First-principles data

compound  symmetry  system  functional  remark  result
amorphous mixed oxide of indium, gallium and zinc in the atomic proportions 4:2:3  -  O atom (bonded to 3 In and 1 Zn at 1.96 to 2.21 Å), pristine, quenched model 1  HSE06 on r2SCAN geometries  such values missed their lab check; a learned potential made the glass  ¹⁷O quadrupolar coupling constant C_Q 2.64 MHz
HexSH adsorbed on Ru(0001), with a quarter layer of O in hcp hollows (2×2)  -  adsorbed as the whole molecule, 0.99 per square nanometre  r2SCAN+rVV10  not checked against measurements  binding energy to the surface (negative if bound) -2.22 eV
SiO2(101) (α-cristobalite, single SiOH: 4.9 nm⁻²)  -  surface O atom (bonded to H and Si, and to Ga of the adsorbate; donating an H bond to O; 0.2 Å below the adsorbate-free surface's top heavy atom) beside intact adsorbed GaMe3, θ = 0.61 nm⁻²  r2SCAN ΔSCF on r2SCAN+rVV10 geometries  its lab check passed, but had no case like this  O 1s binding energy (referenced to the vacuum level of the adsorbate-free surface, calibrated to one measured line) 538.78 eV; O 1s core-level shift with respect to the substrate line 0.81 eV; initial-state O 1s chemical shift referenced to the substrate signal 0.66 eV; final-state component of the O 1s CLS (referenced to the substrate line) 0.15 eV
reaction W(N(CH3)2)2* → W(CH3NCH2)(N(CH3)2)* + H* on Si-terminated tetragonal WSi2(112)  -  -  r2SCAN+rVV10//rev-vdW-DF2  this method puts whole depositions too far uphill  reaction energy for separately adsorbed reactants and products -0.35 eV
amorphous mixed oxide of indium, gallium and zinc in the atomic proportions 3:1:2  -  In atom (bonded to 6 O; 3.53 Å from the defect) at an O vacancy holding one H (charge -1; as H on metal; the missing O was bonded to 3 In and 1 Zn; nearest metals Zn at 1.7 Å, In at 2.1 Å, In at 2.4 Å, In at 2.5 Å and In at 3.5 Å)  r2SCAN meta-GGA  such values missed their lab check, which had only other elements; a learned potential made the glass; it may ionize in a larger cell; metals trap two of the electrons, and in HSE06 such forms are almost never as stable as charge +1  ¹¹⁵In C_Q 92 MHz; asymmetry parameter η of the electric field gradient tensor 0.24
pre-reactive complex for gas-phase ligand exchange between SiHCl3 and AlI3 to form SiHCl2I and AlClI2  -  spin singlet  PBE0-D3(BJ)//ωB97X-D3(BJ)  not checked against measurements  ΔH(298 K) relative to separated reactants -31.8 kJ mol⁻¹
tetragonal CoNb4Si  No. 124  r2SCAN-relaxed structure  r2SCAN + Boltzmann transport with a constant mean free path  not checked against measurements  transverse Lorentz-force magnetoresistance Δρ/ρ (mean over three axes, B × MFP = 100 T nm) 3.0 %; transverse Lorentz-force magnetoresistance Δρ/ρ (mean over three axes, B × MFP = 1000 T nm) 72 %; relative resistivity change from orbital motion in a longitudinal magnetic field, averaged over three axes at Bℓ = 100 T nm 1.4 %; relative resistivity change from orbital motion in a longitudinal magnetic field, averaged over three axes at Bℓ = 1000 T nm 25 %
gas-phase reaction SiCl(CH3)3 + cyclo[NHSiH2NHSiH2] → Si(CH3)3(cyclo[NSiH2NHSiH2]) + HCl  -  second reactant: a molecular model of a silazane ring of two Si; surface modeled: silicon nitride  ωB97M-V//ωB97X-D3(BJ)  not checked against measurements; a structure keeps a stray imaginary mode  enthalpy change from reactants to products at 298 K 28.1 kJ mol⁻¹; ΔrG(100 °C, 1 bar) 29.7 kJ mol⁻¹; ΔrG(200 °C, 1 bar) 31.0 kJ mol⁻¹; ΔrG(300 °C, 1 bar) 32.3 kJ mol⁻¹; ΔrG(400 °C, 1 bar) 33.7 kJ mol⁻¹
(0001) surface of β-Si3N4 bearing 6.0 NH2 and 6.0 NH per square nanometer  -  band of the symmetric C-H stretch of CH3 bonded to Si (2 modes per cell) at the reacting site after the step N-H* + SiMe3(NMe2) → N-SiMe2(NMe2)* + CH4, 1.5 nm² per periodic cell  rev-vdW-DF2  the product may have lower forms  bond length averaged over the stretching bonds 1.104 angstrom
vacant O site near the interface of amorphous Al2O3 on bixbyite-phase In2O3(001)  -  2.5 Å into the bixbyite In2O3 from interface 2, total charge 0, reaction: the O vacancy + H2 → 2 H on its cations  r2SCAN meta-GGA  one path at one site in one model; not checked against measurements  forward barrier height 0.31 eV; activation energy of the reverse reaction 1.27 eV; ΔE = E_final − E_initial -0.97 eV
gaseous Hf(CF3)(OMe)3  -  name: trimethoxo(trifluoromethyl)hafnium  ωB97M-V without VV10//ωB97X-D3(BJ)  -  μ_tot 5.18 D
α-alumina  No. 167  Ge-O pair (Ge_{Al}–O_{i}), charge -3, atom: O with 4 Al at 1.88 to 1.92 Å and 4 O at 2.12 to 2.44 Å, part of the defect  r2SCAN meta-GGA  -  O Bader charge q (ground state) -1.66 e; change in O Bader charge relative to the perfect crystal 0.02 e